Calculated properties

[r2SCAN+SOC] Ba2Ga4MgZn3 (P-4m2), neutral Zn vacancy (5-fold site), 30-atom supercell, referenced to the pure elements (remark: doubtful: it includes the strain energy of another functional's geometry): formation energy E_f = 1.17 eV
[r²SCAN] CuNiZr4 (P4/mcc), neutral Cu antisite on the Zr site, 24-atom supercell, referenced to the pure elements: formation energy E_f = 0.73 eV
[DFT-LDA] Pb3Cd3S5Se (P1), neutral Pb-on-S antisite (site 3 of 5), 24-atom cell, from the pure elements (remark: doubtful: it includes the strain energy of another functional's geometry): formation energy E_f = 2.78 eV
[r²SCAN] Ga4Ge3Sr2Zn (P-4m2), neutral Ge antisite on the Ga site (site 1 of 3), 40-atom supercell, referenced to the pure elements: formation energy E_f = 0.56 eV
[MS-B86bl] Fe15Mn (Pm-3m), neutral Fe vacancy (site 2 of 4), Fe-rich environment, 32 atoms per supercell (remark: doubtful: it includes the strain energy of another functional's geometry): formation energy E_f = 2.79 eV
[HSE] InPtRh2 (P4/mmm), neutral Pt vacancy, 32-atom supercell, referenced to the pure elements (remark: doubtful: it includes the strain energy of another functional's geometry): formation energy E_f = 2.21 eV
[r2SCAN+D3(BJ)] Hf4Se5Te5Zr (P3m1), neutral Hf vacancy (site 2 of 4), 45-atom supercell, referenced to the pure elements: formation energy E_f = 5.16 eV
[GAM] PtNi6AgAl8 (Cmmm), neutral Ni vacancy (site 1 of 3), 32-atom cell, from the pure elements (remark: doubtful: it includes the strain energy of another functional's geometry): formation energy E_f = 2.53 eV
[r2SCAN+rVV10] Cl2O2Pb2Sr (C2/m), neutral O vacancy, 28-atom supercell, referenced to the pure elements: formation energy E_f = 4.13 eV
[r²SCAN] Rb2PdF3Cl (Amm2), neutral Cl vacancy, 28-atom cell, from the pure elements: formation energy E_f = 2.62 eV
[GGA-PBEsol] BGaP2 (Pm), neutral interstitial Ga, 24-atom supercell, referenced to the pure elements: formation energy E_f = 4.00 eV
[mBEEF] LaSeSn (P4/nmm), neutral Sn antisite on the La site, 24-atom supercell, referenced to the pure elements (remark: doubtful: it includes the strain energy of another functional's geometry): formation energy E_f = 4.49 eV
[r²SCAN] As3Ga4P (P-4m2), neutral Ga antisite on the As site (site 2 of 2), 32-atom supercell, referenced to the pure elements (remark: doubtful): formation energy E_f = 2.13 eV
[PET-OMAD-S (machine-learned potential)] IrLa3Pd2Sn3 (P-62m), neutral interstitial Sn, 27-atom supercell, referenced to the pure elements: formation energy E_f = 2.28 eV
[TPSS] Si8C7Ge (F-43m), neutral Ge-on-Si antisite (3-fold site), 64-atom cell, from the pure elements (remark: doubtful: it includes the strain energy of another functional's geometry): formation energy E_f = 1.23 eV
[r2SCAN+SOC] AlPdPt2Ti3Zn2 (Amm2), neutral Pt antisite on the Zn site, 27-atom supercell, referenced to the pure elements (remark: doubtful: it includes the strain energy of another functional's geometry): formation energy E_f = -0.79 eV